* TaH2(NH3)Cp2 adsorbed on N-terminated ε-TaN(10-11): rev-vdW-DF2 longest Ta-H bond length within the adsorbate 2.02 Å, Ta-N bond length within the adsorbate 2.33 Å